Ti$_{8}$CN$_{2}$ (C2/m, no. 12); DFT-r2SCAN; principal EFG component V$_{zz}$ at the C site 0.33 ×10²¹ V/m²; C-site field-gradient asymmetry parameter 0.24; principal EFG component V$_{zz}$ at the N site 2.67 ×10²¹ V/m²; N-site field-gradient asymmetry parameter 0.12; N NQCC (absolute value) 1.32 MHz; frequency of the uppermost N NQR line 1.03 MHz
Ga$_{4}$PdRhEu$_{2}$ (Amm2, no. 38); DFT-r2SCAN; principal EFG component V$_{zz}$ at the Rh site 7.20 ×10²¹ V/m²; Rh-site field-gradient asymmetry parameter 0.21; principal EFG component V$_{zz}$ at the Pd site 6.80 ×10²¹ V/m²; Pd-site field-gradient asymmetry parameter 0.46; Pd NQCC (absolute value) 108 MHz; frequency of the uppermost Pd NQR line 31.3 MHz
Pt$_{9}$ZrSc$_{2}$ (P4/mmm, no. 123); DFT-r2SCAN; principal EFG component V$_{zz}$ at the Sc site 0.10 ×10²¹ V/m²; Sc-site field-gradient asymmetry parameter 0.00; Sc NQCC (absolute value) 0.517 MHz; frequency of the uppermost Sc NQR line 0.111 MHz; principal EFG component V$_{zz}$ at the Zr site -0.35 ×10²¹ V/m²; Zr-site field-gradient asymmetry parameter 0.00
ZrBaCl$_{6}$ (C2/c, no. 15); r2SCAN+rVV10; principal EFG component V$_{zz}$ at the Ba site 5.77 ×10²¹ V/m²; Ba-site field-gradient asymmetry parameter 0.05; Ba NQCC (absolute value) 32.9 MHz; frequency of the uppermost Ba NQR line 16.5 MHz; principal EFG component V$_{zz}$ at the Zr site -3.81 ×10²¹ V/m²; Zr-site field-gradient asymmetry parameter 0.20
TcVSe$_{4}$ (Cm, no. 8); r2SCAN+rVV10; principal EFG component V$_{zz}$ at the V site -4.44 ×10²¹ V/m²; V-site field-gradient asymmetry parameter 0.59; V NQCC (absolute value) 5.59 MHz; frequency of the uppermost V NQR line 1.15 MHz; principal EFG component V$_{zz}$ at the Tc site -11.3 ×10²¹ V/m²; Tc-site field-gradient asymmetry parameter 0.85
Al$_{4}$Ag$_{2}$Ba (Cmmm, no. 65); DFT-r2SCAN; principal EFG component V$_{zz}$ at the Ba site -1.99 ×10²¹ V/m²; Ba-site field-gradient asymmetry parameter 0.75; Ba NQCC (absolute value) 11.4 MHz; frequency of the uppermost Ba NQR line 6.19 MHz
C12H18IN (P21); r2SCAN+rVV10; principal EFG component V$_{zz}$ at the N site -0.53 ×10²¹ V/m²; N-site field-gradient asymmetry parameter 0.83; N NQCC (absolute value) 0.261 MHz; frequency of the uppermost N NQR line 0.250 MHz; principal EFG component V$_{zz}$ at the I site 2.59 ×10²¹ V/m²; I-site field-gradient asymmetry parameter 0.36
NiSrBa$_{3}$ (Pm$\bar{3}$m, no. 221); DFT-r2SCAN; principal EFG component V$_{zz}$ at the Ba site -5.37 ×10²¹ V/m²; Ba-site field-gradient asymmetry parameter 0.00; Ba NQCC (absolute value) 30.7 MHz; frequency of the uppermost Ba NQR line 15.3 MHz; principal EFG component V$_{zz}$ at the Sr site 0.00 ×10²¹ V/m²; principal EFG component V$_{zz}$ at the Ni site 0.00 ×10²¹ V/m²
YAsS (Pnma, no. 62); DFT-r2SCAN; principal EFG component V$_{zz}$ at the S site -2.60 ×10²¹ V/m²; S-site field-gradient asymmetry parameter 0.17; S NQCC (absolute value) 4.37 MHz; frequency of the uppermost S NQR line 2.20 MHz
CuPtTi (I4mm, no. 107); DFT-r2SCAN; principal EFG component V$_{zz}$ at the Ti site -0.72 ×10²¹ V/m²; Ti-site field-gradient asymmetry parameter 0.00; Ti NQCC (absolute value) 4.30 MHz; frequency of the uppermost Ti NQR line 0.921 MHz; principal EFG component V$_{zz}$ at the Cu site -2.05 ×10²¹ V/m²; Cu-site field-gradient asymmetry parameter 0.00
ZnFr$_{2}$F$_{6}$ (Fm$\bar{3}$m, no. 225); DFT-r2SCAN; principal EFG component V$_{zz}$ at the Fr site 0.006 ×10²¹ V/m²; Fr-site field-gradient asymmetry parameter 0.00; principal EFG component V$_{zz}$ at the Zn site 0.00 ×10²¹ V/m²; principal EFG component V$_{zz}$ at the F site 20.9 ×10²¹ V/m²; F-site field-gradient asymmetry parameter 0.00
RuAlBa$_{2}$O$_{6}$ (Fm$\bar{3}$m, no. 225); DFT-r2SCAN; principal EFG component V$_{zz}$ at the O site 9.39 ×10²¹ V/m²; O-site field-gradient asymmetry parameter 0.02; O NQCC (absolute value) 5.81 MHz; frequency of the uppermost O NQR line 1.74 MHz
Ga$_{2}$Au$_{2}$Cu$_{3}$ (C2/m, no. 12); DFT-r2SCAN; principal EFG component V$_{zz}$ at the Ga site -1.95 ×10²¹ V/m²; Ga-site field-gradient asymmetry parameter 0.80; Ga NQCC (absolute value) 8.08 MHz; frequency of the uppermost Ga NQR line 4.45 MHz
Pt$_{5}$B$_{2}$ (C2/c, no. 15); DFT-r2SCAN; principal EFG component V$_{zz}$ at the B site 0.79 ×10²¹ V/m²; B-site field-gradient asymmetry parameter 0.39; B NQCC (absolute value) 0.771 MHz; frequency of the uppermost B NQR line 0.395 MHz
ErKS$_{2}$ (R$\bar{3}$m, no. 166); r2SCAN+rVV10; principal EFG component V$_{zz}$ at the K site -2.03 ×10²¹ V/m²; K-site field-gradient asymmetry parameter 0.00; K NQCC (absolute value) 2.95 MHz; frequency of the uppermost K NQR line 1.48 MHz; principal EFG component V$_{zz}$ at the S site -0.107 ×10²¹ V/m²; S-site field-gradient asymmetry parameter 0.00
MgIn4Ga4 (I4/mmm); DFT-r2SCAN; principal EFG component V$_{zz}$ at the Mg site -0.07 ×10²¹ V/m²; Mg-site field-gradient asymmetry parameter 0.00; Mg NQCC (absolute value) 0.316 MHz; frequency of the uppermost Mg NQR line 0.095 MHz; principal EFG component V$_{zz}$ at the In site 2.65 ×10²¹ V/m²; In-site field-gradient asymmetry parameter 0.79
VCdCl$_{4}$ (C2/m, no. 12); r2SCAN+U+rVV10; principal EFG component V$_{zz}$ at the Cd site 2.83 ×10²¹ V/m²; Cd-site field-gradient asymmetry parameter 0.61; principal EFG component V$_{zz}$ at the V site -0.42 ×10²¹ V/m²; V-site field-gradient asymmetry parameter 0.53; V NQCC (absolute value) 0.526 MHz; frequency of the uppermost V NQR line 0.109 MHz
Rh$_{3}$InSr$_{2}$O$_{8}$ (R3m, no. 160); DFT-r2SCAN; principal EFG component V$_{zz}$ at the In site 13.7 ×10²¹ V/m²; In-site field-gradient asymmetry parameter 0.00; In NQCC (absolute value) 257 MHz; frequency of the uppermost In NQR line 42.8 MHz; principal EFG component V$_{zz}$ at the Rh site -3.84 ×10²¹ V/m²; Rh-site field-gradient asymmetry parameter 0.60
CeLi$_{2}$As$_{2}$ (P$\bar{3}$m1, no. 164); DFT-r2SCAN; principal EFG component V$_{zz}$ at the Li site 0.00 ×10²¹ V/m²; principal EFG component V$_{zz}$ at the As site 2.12 ×10²¹ V/m²; As-site field-gradient asymmetry parameter 0.00; As NQCC (absolute value) 16.0 MHz; frequency of the uppermost As NQR line 7.98 MHz
Au$_{2}$MgF$_{12}$ (P$\bar{4}$m2, no. 115); r2SCAN+rVV10; principal EFG component V$_{zz}$ at the Mg site -0.091 ×10²¹ V/m²; Mg-site field-gradient asymmetry parameter 0.00; Mg NQCC (absolute value) 0.437 MHz; frequency of the uppermost Mg NQR line 0.131 MHz
Bi$_{2}$SrSe$_{4}$ (Cmcm, no. 63); r2SCAN+rVV10; principal EFG component V$_{zz}$ at the Sr site 5.20 ×10²¹ V/m²; Sr-site field-gradient asymmetry parameter 0.36; Sr NQCC (absolute value) 38.4 MHz; frequency of the uppermost Sr NQR line 6.33 MHz; principal EFG component V$_{zz}$ at the Bi site -12.7 ×10²¹ V/m²; Bi-site field-gradient asymmetry parameter 0.03
CuCs$_{2}$I$_{3}$ (C2/c, no. 15); r2SCAN+rVV10; principal EFG component V$_{zz}$ at the Cs site 4.41 ×10²¹ V/m²; Cs-site field-gradient asymmetry parameter 0.27; Cs NQCC (absolute value) 0.366 MHz; frequency of the uppermost Cs NQR line 0.078 MHz; principal EFG component V$_{zz}$ at the Cu site 9.00 ×10²¹ V/m²; Cu-site field-gradient asymmetry parameter 0.07
Ag$_{3}$AsF$_{8}$ (C222, no. 21); r2SCAN+rVV10; principal EFG component V$_{zz}$ at the As site -3.54 ×10²¹ V/m²; As-site field-gradient asymmetry parameter 0.22; As NQCC (absolute value) 26.6 MHz; frequency of the uppermost As NQR line 13.4 MHz
Pt$_{9}$Co$_{2}$Fe (P4/mmm, no. 123); DFT-r2SCAN; principal EFG component V$_{zz}$ at the Fe site 0.44 ×10²¹ V/m²; Fe-site field-gradient asymmetry parameter 0.00; principal EFG component V$_{zz}$ at the Co site 0.54 ×10²¹ V/m²; Co-site field-gradient asymmetry parameter 0.00; Co NQCC (absolute value) 5.47 MHz; frequency of the uppermost Co NQR line 1.17 MHz
RhYbB$_{4}$ (Pbam, no. 55); DFT-r2SCAN; principal EFG component V$_{zz}$ at the Rh site 5.12 ×10²¹ V/m²; Rh-site field-gradient asymmetry parameter 0.60
TaYbH$_{7}$ (P2$_{1}$/m, no. 11); DFT-r2SCAN; principal EFG component V$_{zz}$ at the Ta site -26.6 ×10²¹ V/m²; Ta-site field-gradient asymmetry parameter 0.06; Ta NQCC (absolute value) 2039 MHz; frequency of the uppermost Ta NQR line 437 MHz
GaNaFr$_{2}$Cl$_{6}$ (Fm$\bar{3}$m, no. 225); r2SCAN+rVV10; principal EFG component V$_{zz}$ at the Fr site 0.00 ×10²¹ V/m²; principal EFG component V$_{zz}$ at the Na site 0.00 ×10²¹ V/m²; principal EFG component V$_{zz}$ at the Ga site 0.00 ×10²¹ V/m²; principal EFG component V$_{zz}$ at the Cl site 14.0 ×10²¹ V/m²; Cl-site field-gradient asymmetry parameter 0.00; Cl NQCC (absolute value) 27.7 MHz
Ag$_{3}$Mg (I4/mmm, no. 139); DFT-r2SCAN; principal EFG component V$_{zz}$ at the Mg site 0.09 ×10²¹ V/m²; Mg-site field-gradient asymmetry parameter 0.00; Mg NQCC (absolute value) 0.412 MHz; frequency of the uppermost Mg NQR line 0.124 MHz
AuPd$_{2}$Nb (Pmmn, no. 59); DFT-r2SCAN; principal EFG component V$_{zz}$ at the Nb site 2.44 ×10²¹ V/m²; Nb-site field-gradient asymmetry parameter 0.76; Nb NQCC (absolute value) 18.9 MHz; frequency of the uppermost Nb NQR line 3.00 MHz; principal EFG component V$_{zz}$ at the Pd site 1.24 ×10²¹ V/m²; Pd-site field-gradient asymmetry parameter 0.65
Zr6CuAu (Pm-3); DFT-r2SCAN; principal EFG component V$_{zz}$ at the Zr site 13.2 ×10²¹ V/m²; Zr-site field-gradient asymmetry parameter 0.16; Zr NQCC (absolute value) 56.2 MHz; frequency of the uppermost Zr NQR line 16.8 MHz; principal EFG component V$_{zz}$ at the Cu site 0.00 ×10²¹ V/m²; principal EFG component V$_{zz}$ at the Au site 0.00 ×10²¹ V/m²
Mo$_{2}$Nb$_{2}$Ta$_{3}$ (R$\bar{3}$m, no. 166); DFT-r2SCAN; principal EFG component V$_{zz}$ at the Nb site 0.86 ×10²¹ V/m²; Nb-site field-gradient asymmetry parameter 0.00; Nb NQCC (absolute value) 6.62 MHz; frequency of the uppermost Nb NQR line 1.10 MHz
Zn$_{2}$Rh$_{3}$Fe (P4/mmm, no. 123); DFT-r2SCAN; principal EFG component V$_{zz}$ at the Fe site 0.68 ×10²¹ V/m²; Fe-site field-gradient asymmetry parameter 0.00; principal EFG component V$_{zz}$ at the Zn site -0.27 ×10²¹ V/m²; Zn-site field-gradient asymmetry parameter 0.00; Zn NQCC (absolute value) 0.805 MHz; frequency of the uppermost Zn NQR line 0.242 MHz